When the (112̄0) surface of InZnPS (R3m) (film thickness 12.0 Å) is calculated with r2SCAN+D3(BJ), the ionization potential is 5.71 eV.
When VTi₃GeSi₇ (P2) is calculated with DFT-r2SCAN, the density of states within about 0.4 eV of the Fermi level is 0.320 states/eV per atom.
We ran HSE12+SOC on a (101)-oriented film of Zn₃HfMg₂ (approx. thickness: 12 Å, orientation: {310} (parent cubic basis), substitution: Ca for outermost Mg) and found that its density of states within about 0.2 eV of the Fermi level is 0.394 states/eV per atom.
When the (1 1 0) surface of ZnAg₄Ca₅ (P4/mmm) (film thickness 10.3 Å) is calculated with DFT-r2SCAN, the surface energy is 0.68 J/m².
When the (1 1 0) surface of Ni₃Pd₂Co₂ (Imm2) (film thickness 10.4 Å) is calculated with DFT-r2SCAN, the density of states within about 0.2 eV of the Fermi level is 0.862 states/eV per atom, the spin polarisation near the Fermi level is -68.27 % and the largest spin moment on one atom is 2.174 μB.
We ran r2SCAN+SOC on Zn₂Cd₃SeTe₄ (Imm2) (remark: doubtful: it includes the strain energy of another functional's geometry) and found that its formation energy is -0.58 eV per atom.
We ran r2SCAN+SOC on Al₂GaCuRh₂Hf₃ (Amm2) (remark: doubtful: it includes the strain energy of another functional's geometry) and found that its formation energy is -0.76 eV per atom.
We ran r2SCAN+rVV10 on TaSr₂RbO₅ (Immm) and found that its formation energy is -3.05 eV per atom.